Simulation summary

* orthorhombic Mg2Pt2Zn (Immm): r2SCAN meta-GGA C11 205 GPa, C12 114 GPa, C13 67.6 GPa, C22 270 GPa, C23 57.1 GPa, C33 140 GPa